DFT results

LDA gives Ge9Si (space group R3m) (remark: doubtful: it includes the strain energy of another functional's geometry) a ΔEf of 0.02 eV/atom.